Simulation summary

With r²SCAN+D4, we obtain for Cd$_{2}$ZnTe$_{3}$(100) surface (C2) (13.5 Å film) a calculated minimum direct band gap of 1.791 eV.